Calculated properties

ordered Ga0.6Al0.4P(100) surface (space group C2) (12.9 Å film) was studied in HSE06 hybrid DFT, where its surface energy σ equals 1.40 J m⁻².
AgGaPd2(110) surface (space group P4/mmm) (6.2 Å film) was studied in DFT (PBEsol), where its surface energy σ equals 1.28 J m⁻².
Sb5Sc4Ti(100) surface (space group I4/mmm) (8.1 Å film) was studied in DFT (PBEsol), where its surface energy σ equals 1.13 J m⁻².
Within PET-MAD-S 1.6 (machine-learned potential), Ag4AuBa5(110) surface (space group P4/mmm) (11.3 Å film) is found to have a surface energy σ of 0.47 J m⁻².
SbSc5Te4(100) surface (space group I4/m) (9.2 Å film) was studied in vdW-DF-cx (remark: doubtful: it includes the strain energy of another functional's geometry), where its surface energy σ equals 0.81 J m⁻².
CaGa2Ni(001) surface (space group Cmcm) (6.9 Å film) was studied in DFT (PBEsol), where its surface energy σ equals 1.28 J m⁻².
Within vdW-DF2, P3Tc2(100) surface (space group C2/m) (20.4 Å film) (remark: doubtful: it includes the strain energy of another functional's geometry) is found to have a surface energy σ of 0.77 J m⁻².
scheelite-type scandium orthovanadate(001) surface (space group I4_1/a) (7.9 Å film) was studied in DFT-LDA (remark: doubtful: it includes the strain energy of another functional's geometry), where its surface energy σ equals 0.91 J m⁻².
Within HSE06 hybrid DFT, the (001) surface plane of lead polonide (PbPo) (space group Fm-3m) (13.1 Å film) is found to have a surface energy σ of 0.12 J m⁻².
IrMgSc2(110) surface (space group Fm-3m) (4.7 Å film) was studied in MACE-MPA-0 (machine-learned potential), where its surface energy σ equals 0.96 J m⁻².
Within HSE06 hybrid DFT, IrPZr2(010) surface (space group P2_1/m) (3.8 Å film) (remark: doubtful: it includes the strain energy of another functional's geometry) is found to have a surface energy σ of 2.02 J m⁻².
Within BEEF-vdW, the (11-20) surface of LiMnIrO6 (space group P312) (10.0 Å film) (remark: doubtful: it includes the strain energy of another functional's geometry) is found to have a surface energy σ of 0.44 J m⁻².